DFT results

crystal, case, theory, remark, infrared band strength per cell for out-of-plane polarisation [km/mol]
α-cristobalite SiO2(101) with 4.9 single silanols per nm², "band of the Si-O stretch of OH bonded to Si (2 modes per cell) at the reacting site after the step Hf-O-H* + GaMe3 → Hf-O-GaMe2* + CH4 (earlier: HfCl4 binds at O-H and loses Cl as HCl, then H2O replaces the grafted group's Cl with OH, releasing HCl (three times)), 1.6 nm² cell", rev-vdW-DF2, not checked against measurements; the product may have lower forms, 110